Calculated properties

HSE06 on r²SCAN geometries run on a-In-Zn-O (cation ratio In:Zn = 1:3), Zn atom (bonded to 4 O; 3.73 Å from the defect) at interstitial H (charge -1; as a hydroxyl; nearest metals Zn at 2.2 Å, Zn at 2.3 Å, In at 2.5 Å, In at 2.6 Å and In at 2.6 Å) (remark: such values missed their lab check; a learned potential made the glass; it may ionize in a larger cell; metals trap two of the electrons, and in HSE06 such forms are almost never as stable as charge +1; includes a lasting rearrangement of the glass) finished: quadrupole coupling C_Q of ⁶⁷Zn = 20.7 MHz
rev-vdW-DF2 run on Ni(cyclo[CCHCHCHCH])(CH2CHCH2) adsorbed on Al/Ni-terminated NiAl(110) (remark: this method missed its lab check) finished: formation energy (against Ni(s), CH4(g) and H2(g)) = 8.69 eV